With r2SCAN, we obtain for Zr substituting for Al at the Σ3 (112)[1-10] symmetric tilt grain boundary in CsCl-type RhAl (one solute atom per 0.87 nm²) (remark: not checked against measurements) an energy of the solute at its most stable segregation site minus that on a substitutional site in bulk RhAl of -0.66 eV.